PBE+U gives tetragonal Ca₂VSi₂O₈ (space group P4bm) an atomic volume of 13.5 Å3/atom.

DFT (PBE) gives trigonal Pb₂HfSnTe₆ (space group P3̄m1) (pressure: 3 GPa) (remark: doubtful) a cell parameter a of 7.730 Å and a ⟨dNN⟩ of 3.019 Å.